Calculated properties

formula  case  theory  remark  E_bind(H) w.r.t. H_i 8.9 Å into In0.5Ga0.5As, positive if bound, E_F = E_midgap of In0.5Ga0.5As [eV]  E_b (positive = bound) vs. H_i at 8.9 Å depth in In0.5Ga0.5As, E_F = E_CBM of In0.5Ga0.5As [eV]
arsenic vacancy with added hydrogen near the interface of pseudomorphic In0.5Ga0.5As on InP(001)  0.8 Å deep in In0.5Ga0.5As, measured from interface 1  hybrid DFT (HSE06)  one site in one model; not checked against measurements  0.97  1.49